Calculated properties

* Ga2AlB2N5 (Imm2), shear strain of +5.4% between the [010] and [001] directions: DFT-PBEsol median energy of the optical transitions 8.832 eV, energy relative to the unstrained cell 17.21 meV/atom, shear stress 11.61 GPa